RbSr3Pt8 in R3m
functional: DFT-r2SCAN
atomic volume: 20.1 A^3/atom

Zr3Zn in I4/mmm
functional: DFT-r2SCAN
modulus of rigidity (G): 39 GPa
Young modulus: 103 GPa

nevskite (BiSe)
functional: r²SCAN+rVV10
computed band gap Eg: 0.00 eV

Hf4ZrC4(22-1) in P-1
functional: DFT-r2SCAN
surface energy: 1.98 J/m²

Na2ZnS2 in Ibam
functional: DFT-HSE06
computed band gap Eg: 3.63 eV

Sc2Ir2O7 in Fd-3m
functional: DFT-r2SCAN
net magnetic moment μ: 0.18 μB per atom

TmCuPb(10-12) in P63mc
functional: DFT-PBEsol
surface energy: 1.19 J/m²

Pb5Zr2Ti3O15 in Pmm2
functional: py-sc-fermi, on r²SCAN's energies with HSE06's band edges
EF − E_VBM (T = 300 K): 0.89 eV
common logarithm of the number of mobile holes per cubic centimetre at room temperature: 4.4
log₁₀(incorporated acceptor concentration/cm⁻³): 20.4

LuCoB4 in Pbam
functional: DFT-r2SCAN
atomic volume: 9.0 A^3/atom

Ba5Au2O8 in I4/mmm
functional: the study of doping limits (r²SCAN, against HSE06's band edges)
E_CBM − E_pin for n-type doping: 1.357 eV
p-type doping limit relative to the valence band maximum: 0.14 eV

Ti24Ga8C16O in P-6m2, spin-unpolarized
functional: DFT-r2SCAN
mass density: 5.28 g/cm^3
atomization energy per atom: 6.26 eV per atom
N(EF): 0.295 per eV per atom

SrCaZn2As3 in C2/m, interstitial N
functional: the study of a defect (r²SCAN, against HSE06's band edges)
mid-gap defect formation energy in the most favourable chemical-potential limit: 2.16 eV
interstitial E_f at EF = Eg/2 (elemental chemical potential): 1.13 eV